{"formula": "Li3Ga2 intermetallic", "sg": "R-3m, #166", "case": "(0001) surface, t_film = 18.4 Å", "xc": "WC", "electronic DOS in a window of about ±0.2 eV centered on the Fermi energy [states/eV per atom]": 0.359}